O1 Sc2 Sn2 Sr2 (#139)
functional: DFT (r2SCAN)
mean free path above which phonons carry half of the heat at 300 K (Boltzmann transport, r²SCAN): 23.4 nm
four-phonon (4ph) share of scattering among the phonons responsible for heat transport at 300 K from the Peierls–Boltzmann equation in r2SCAN: 13.1 %
r2SCAN gain in phonon thermal conductivity at 300 K with all elements monoisotopic: 1.69 %

ordered Sn0.25Si0.75 (#115), (1 1 0) surface
functional: DFT (r2SCAN)
ionization potential (IP): 4.82 eV